When O vacancy with 2 added F atoms near the amorphous Al₂O₃/amorphous SiO₂ interface (1.7 Å into the a-SiO₂ from interface 1) is calculated with HSE06 hybrid DFT (remark: one site in one model; includes a wider rearrangement of the stack; involves a charge at which the stack's own anions bond to each other; its depth differs with its charge; this method missed its lab check), the Fermi level above the amorphous Al₂O₃ VBM at which charge states +2 and +1 have equal formation energy is 0.46 eV.

We ran DD-r2SCAN on Ge on Si's site next to a vacancy of O in alpha-quartz SiO2 in P3221 (net spin 1 μB at charge +1 and 0 μB at charge 0, in a metastable form at charge 0) (remark: one charge is never the lowest (negative U); such values missed their lab check) and found that its energy released on relaxing charge state +1 from the equilibrium geometry of charge state 0 to its own is 1.53 eV, its S (q = +1, from the q = 0 geometry) is 44, its effective phonon energy ħΩ in charge state +1, along the +1/0 configuration coordinate is 29 meV, its energy released on relaxing charge state 0 from the equilibrium geometry of charge state +1 to its own is 1.64 eV, its S (q = 0, from the q = +1 geometry) is 44 and its effective phonon energy ħΩ in charge state 0, along the +1/0 configuration coordinate is 32 meV.

We ran r2SCAN meta-GGA on an O atom (neighbours Zn at 2.03 Å (which has 4 O), In at 2.10 Å (5 O), In at 2.11 Å (6 O), In at 2.17 Å (6 O); 3.94 Å from the defect) at an O vacancy with one H 2.7 Å away (charge -1; as H on metal; the missing O was bonded to 1 In and 3 Zn; the metals nearest to the vacant site are Zn at 1.6 Å, Zn at 1.8 Å, In at 2.0 Å, Zn at 2.2 Å and Zn at 3.1 Å) in amorphous In-Ga-Zn-O (In:Ga:Zn = 5:1:6) (remark: such values missed their lab check; a learned potential made the glass; it may ionize in a larger cell; metals trap two of the electrons, and in HSE06 such forms are almost never as stable as charge +1) and found that its ¹⁷O quadrupole coupling C_Q (eQV_zz/h) is 3.66 MHz and its asymmetry parameter η of the electric field gradient tensor is 0.51.

We ran HISS on the Mg_Hf–V_O center in ordered Hf₀.₅Zr₀.₅O₂ in Pc, #7 (O site, CN = 2 Hf + 2 Zr, ⟨d⟩ = 2.19 Å, M = 1 μB (q = -1) and 0 μB (q = -2), metastable geometry for q = -1) (remark: this method missed its lab check) and found that its (−1/−2) level relative to the valence band maximum is 5.01 eV and its (−1/−2) level's depth below the conduction band minimum is 1.48 eV.

When the reaction of adsorbed Al(CH₃)₂Cl with adsorbed CuCl to form adsorbed Al(CH₃)₂Cl₂ and an adsorbed copper atom on Al/Cu-terminated θ-CuAl₂(101) is calculated with r2SCAN+rVV10//rev-vdW-DF2 (remark: the same calculation in rev-vdW-DF2 missed its lab check; the surface itself rearranges; the path's real top is probably higher; only an estimate, as no saddle converged), the activation energy relative to the separately adsorbed reactants is 0.55 eV.

We ran HSE06 on r2SCAN geometries on the 105 O atoms in amorphous In-Ga-Zn-O (In:Ga:Zn = 10:1:1) (pristine, quenched model 6) (remark: such values missed their lab check; a learned potential made the glass) and found that its mean absolute C_Q(¹⁷O) (all sites) is 3.23 MHz, its mean absolute ¹⁷O C_Q of the 36 OM3 sites (M = metal) is 4.52 MHz and its mean absolute ¹⁷O C_Q of the 69 OM4 sites (M = metal) is 2.56 MHz.

We ran DD-r2SCAN on a Cr_Ti center in anatase TiO₂ in I4₁/amd, #141 (total magnetization (μB): 1 for q = +3, 2 for q = +2) (remark: the same atoms are lower as another defect; the spin is unsure; the host itself traps this carrier about as well) and found that its (+3/+2) level relative to the valence band maximum is 0.74 eV and its (+3/+2) level's depth below the conduction band minimum is 3.23 eV.

When the Mg_Si–Cᵢ center in 4H-SiC (4H polytype, charge +1, Cs symmetry, local vibrational mode: the 2nd highest of 8) is calculated with r2SCAN meta-GGA (remark: may lie within the host's longitudinal optical band), the harmonic vibrational frequency is 992 cm^-1, the harmonic vibrational wavenumber after ¹²C → ¹³C isotopic substitution of the defect's C is 988 cm^-1, the harmonic frequency with ²⁶Mg replacing ²⁴Mg at the defect's Mg site is 989 cm^-1 and the harmonic LVM frequency ω with ¹³C instead of ¹²C at one C neighbor 1.89 Å from the defect Mg atom is 972 cm^-1.